According to DFT (r2SCAN), CsCuF<sub>3</sub> in #140 has a share of F p in the valence edge of 23 %.

At the DFT (r2SCAN) level, Lu<sub>12</sub>Pd<sub>7</sub> in #204 shows a computed band gap of 0.00 eV.